First-principles data

r²SCAN with half a core hole run on a-InGaZnO₄, O atom (neighbours Ga at 1.85 Å (which has 4 O), Ga at 1.93 Å (5 O), In at 2.09 Å (4 O)), quenched, defect-free, sample ID 7, 1 eV broadening applied, energy calibrant: measured ZnO peak (remark: such values missed their lab check; a learned potential made the glass) finished: rising-edge energy at 0.25 Mb in the O K-edge absorption spectrum = 531.99 eV, intensity-weighted mean energy of the O K-edge absorption (528–548 eV) = 538.91 eV, O K-edge NEXAFS peak position (1st of 2) = 536.8 eV, O K-edge XAS peak position (peak 2 of 2) = 546.4 eV